First-principles data

crystal  space group  system  method  remark  result
ZrIr  P21/m  neutral Ir vacancy (11-fold site), 32-atom cell  HSE  -  density of states within about 0.4 eV of the Fermi level 0.331 states/eV per atom
ordered Ni2Ge0.5Si0.5  P4mm  -  r2SCAN+rVV10  -  density of states within about 0.4 eV of the Fermi level 0.292 states/eV per atom
Pd3CuZn2  P4/mmm  -  optB88-vdW  -  density of states within about 0.4 eV of the Fermi level 0.285 states/eV per atom
Hf3Zr4CN6  P1  -  OFR2  -  density of states within about 0.4 eV of the Fermi level 0.299 states/eV per atom
AgAu5Zn3Ga6  C2/m  two solute atoms far from each other  HSE  -  density of states within about 0.4 eV of the Fermi level 0.315 states/eV per atom
ZrNbCN  Pmm2  neutral vacant Zr site (VZr) (next to 4 C and 2 N), supercell size: 32 atoms  GGA-PBEsol  -  density of states within about 0.4 eV of the Fermi level 0.326 states/eV per atom
Ti2CrCo  P4/mmm  -  r²SCAN  -  density of states within about 0.4 eV of the Fermi level 0.912 states/eV per atom
Ti4Co7Ge6  Im-3m  neutral O interstitial, 34-atom cell  HSE  doubtful: the average over energy may be far from the value at the Fermi level itself, and can even change the other way  density of states within about 0.4 eV of the Fermi level 0.496 states/eV per atom
Ba2VS4  P2_1/m  Nb on the vanadium site (Nb_V), 1 in every 4 substituted  optB88-vdW  -  density of states within about 0.4 eV of the Fermi level 0.351 states/eV per atom; spin polarisation near the Fermi level 83.88 %; net spin moment of the cell 3.988 μB; largest spin moment on one atom 1.462 μB
RuO2  P42/mnm  -  HISS  -  density of states within about 0.4 eV of the Fermi level 0.092 states/eV per atom
Ta6MoC7  C2/m  neutral vacant C site (VC) (site 3 of 4), supercell size: 42 atoms  GGA-PBEsol  -  density of states within about 0.4 eV of the Fermi level 0.339 states/eV per atom
Hf3CP  Cmcm  -  r²SCAN  -  density of states within about 0.4 eV of the Fermi level 0.347 states/eV per atom
Au12CuIn3  Amm2  neutral In antisite on the Au site (InAu) (site 3 of 7), supercell size: 32 atoms  GGA-PBEsol  -  density of states within about 0.4 eV of the Fermi level 0.303 states/eV per atom
LaPt2Zn2  I4/mmm  -  MS-PBEl  -  density of states within about 0.4 eV of the Fermi level 0.443 states/eV per atom
Zr7TaC4N4  Pm  Hf on the Zr site (HfZr) (site 5 of 7), 14.3% Hf-doped  r2SCAN+SOC  -  density of states within about 0.4 eV of the Fermi level 0.288 states/eV per atom
C11b Ti2Pd  -  -  r²SCAN  -  density of states within about 0.4 eV of the Fermi level 0.693 states/eV per atom